DFT results

compound, symmetry, method, energy of formation [eV per atom]
ytterbium tin fluoride (Yb2SnF6), "R-3m, no. 166", r²SCAN, -3.58
Y3GaI3, P-31m, r²SCAN, -1.17